formula  system  theory  energy relative to the unstrained cell [meV/atom]  mean in-plane stress, positive in tension [GPa]
novgorodovaite (CaCH₂O₃Cl)  under biaxial strain of -1.5% in the (001) plane  PBEsol  2.785  -2.342